{"compound": "beta-WB", "space_group": "Cmcm", "system": "+2.4% uniaxial strain along [010]", "method": "HISS", "density of states within about 0.2 eV of the Fermi level [states/eV per atom]": 0.323, "mean Fermi velocity [10⁵ m/s]": 8.022, "energy relative to the unstrained cell [meV/atom]": 7.514, "uniaxial stress, positive in tension [GPa]": 9.363}